[r2SCAN + Kubo-Greenwood on PBEsol geometries] RuSi (space group Pm-3m, #221), random distribution of ruthenium vacancies, mean over directions with stationary atoms, defect-to-lattice-site ratio 11.8:100, or 24% of the ruthenium positions (remark: not checked against measurements): ρ0 = 109 μΩ-cm, specific residual resistivity of the defects ρ0/c = 9.2 μΩ cm per % of sites
[r2SCAN + Kubo-Greenwood on PBEsol geometries] Si2Ta (space group P6222, #180), anti-site disordering, long-range order parameter S = 0.76, with 1 fully ordered and 0 fully disordered, static lattice, directionally averaged (remark: not checked against measurements): ρ0 = 187 μΩ-cm